DFT results

r2SCAN+rVV10 predicts that tetragonal intermetallic RhPtAg (P4/nmm) (remark: doubtful: it includes the strain energy of another functional's geometry) has an E_form of -0.02 eV atom⁻¹.

r2SCAN+rVV10 predicts that orthorhombic rhodium platinum germanide RhPtGe₂ (Pmn2₁) (remark: doubtful: it includes the strain energy of another functional's geometry) has an E_form of -0.58 eV atom⁻¹.

DFT (r2SCAN) gives IrGaAl4 (I41/amd) an E_form of -0.49 eV atom⁻¹.

DFT (r2SCAN) gives trigonal intermetallic Ni₇PtSn₈ (P-3m1) an E_form of -0.26 eV atom⁻¹.

DFT (PBEsol) gives monoclinic scandium vanadium carbide Sc₂VC₂ (C2/c) an E_form of -0.59 eV atom⁻¹.

hybrid DFT (HSE06) gives orthorhombic intermetallic Ni₁₀Au₂InCo₃ (Pmmm) (remark: doubtful: it includes the strain energy of another functional's geometry) an E_form of -0.04 eV atom⁻¹.

DFT-LDA predicts that cubic MgO₂ (remark: doubtful: it includes the strain energy of another functional's geometry) has an E_form of -2.04 eV atom⁻¹. In the lab, it shows a formation enthalpy of -148.9 kcal/mol (298 K).

hybrid DFT (HSE06) predicts that hexagonal silver telluride Ag₃Te (P6₃/mmc) (remark: doubtful: it includes the strain energy of another functional's geometry) has an E_form of -0.03 eV atom⁻¹.

PET-OMat-S (machine-learned potential) gives tetragonal CuTiGeSi (P4/nmm) an E_form of -0.38 eV atom⁻¹.

DFT (PBEsol) gives OsRuFe2P4 (Pm) an E_form of -0.62 eV atom⁻¹.

DFT (r2SCAN) gives triclinic ordered Mg₀.₅Hg₀.₅GaAlS₃Se (P1) an E_form of -1.00 eV atom⁻¹.

N12 predicts that AuCuF6 (R-3) (remark: doubtful: it includes the strain energy of another functional's geometry) has an E_form of -1.20 eV atom⁻¹.

DFT (PBEsol) predicts that TaRu2 (I41/amd) has an E_form of -0.23 eV atom⁻¹.

r2SCAN+D3(BJ)-ATM+SOC gives monoclinic hafnium zirconium tin sulfide Hf₂ZrSnS₈ (C2/m) an E_form of -1.53 eV atom⁻¹.

optPBE-vdW predicts that orthorhombic intermetallic MgTbNi (Cmcm) (remark: doubtful: it includes the strain energy of another functional's geometry) has an E_form of -0.30 eV atom⁻¹.

DFT (r2SCAN) gives rhombohedral intermetallic HfZrIr₃W (R3m) an E_form of -0.69 eV atom⁻¹.